Formula, Space group, Theory, Remark, low-frequency dielectric constant
CdPb3SSeTe2, Cm, PBEsol, doubtful, 56